Within RPBE//rev-vdW-DF2, the reaction Al(Me-amd)(C2H5)2* → Al(C2H5)2* + Me-amd* on Al/Cu-terminated η2-CuAl(001) (axes b < c < a) (Me-amd: N,N'-dimethylacetamidinate) (remark: this method puts whole depositions too far uphill) is found to have a reaction energy with each species adsorbed separately of -0.65 eV. A substitutional Cu impurity at the Mg site in MgO (charge -1, atom: O with 5 Mg at 2.00 to 2.08 Å and 1 Cu at 2.23 Å, 2.2 Å from the defect) was studied in DFT (r2SCAN), where its ground-state Bader charge of O equals -1.63 e and its defect-induced change in the Bader charge on oxygen equals 0.04 e. Within hybrid DFT (HSE06), interstitial W in alpha-Al2O3 (R-3c) (net spin 1 μB at charge +1 and 0 μB at charge 0) (remark: such values missed their lab check) is found to have an E(q = +1, R$_{eq}$ of q = 0) − E(q = +1, R$_{eq}$ of q = +1) of 1.10 eV, a S (q = +1, from the q = 0 geometry) of 13, an effective mode energy in charge state +1, one-dimensional +1/0 configuration coordinate of 77 meV, an E(q = 0, R$_{eq}$ of q = +1) − E(q = 0, R$_{eq}$ of q = 0) of 1.08 eV, a S (q = 0, from the q = +1 geometry) of 13 and an effective mode energy in charge state 0, one-dimensional +1/0 configuration coordinate of 76 meV. Within RPBE, NiAl (Pm-3m) (in shear on (001) along [100], other stresses relaxed) (remark: the same calculation in r2SCAN missed its lab check; in r2SCAN an instability sets in before the peak) is found to have a theoretical strength in shear τ$_{th}$ (first local maximum of the Cauchy stress) of 17.2 GPa. Within RPBE//rev-vdW-DF2, SiCl4 adsorbed on Ni-terminated δ-Ni2Si(100) (axes b < a < c) precovered with 2.9 CH2CHCH2 per nm² (1.05 nm² cell) (remark: the same calculation in rev-vdW-DF2 missed its lab check on clean surfaces) is found to have an adsorption energy E$_{ads}$ (negative = bound) of 0.31 eV. anatase TiO2 (I41/amd) with W on 3.12% of the Ti sites (9.1×10²⁰ cm⁻³) (periodic array of neutral dopants, at the undoped r2SCAN lattice, no spin-orbit coupling) was studied in LAK on r2SCAN geometries (remark: the same calculation in HSE06 missed its lab check; the band is ill-defined at some k-points), where its conduction-electron optical mass m$_{opt}$ equals 1.14 m_0 and its plasma energy E$_p$ without background dielectric screening equals 1.49 eV. Within HSE06-D3(BJ)//r2SCAN+rVV10 with a ωB97M-V cluster correction, the etch step (*Ge)(*GeH)GeF2 + HF(g) + H2O(g) → (*GeH)GeF3 + *GeH + H2O(g) (HF breaking the Ge-Ge back bond, with H2O as the proton's relay; once the site has reacted with 1 HF) on (110) surface of germanium with every outermost atom terminated by a single hydrogen atom (in-plane cell area of 1.36 nm²) (remark: not checked against measurements) is found to have an E$_{coads}$ (both molecules before reaction, negative when bound) of -0.83 eV. Within binary-encounter-Bethe (BEB) theory on G0W0 levels//ωB97X-D3(BJ), gaseous Hf(NMe2)(OH)3 (name: (dimethylamido)trihydroxohafnium) (remark: not checked against measurements) is found to have an electron-impact total ionization cross section (TICS) at 10 eV of 0.314 Å², an electron-impact total ionization cross section (TICS) at 12 eV of 0.863 Å², an electron-impact total ionization cross section (TICS) at 15 eV of 2.94 Å², an electron-impact total ionization cross section (TICS) at 20 eV of 7.11 Å², an electron-impact total ionization cross section (TICS) at 30 eV of 13.0 Å² and an electron-impact total ionization cross section (TICS) at 50 eV of 18.2 Å².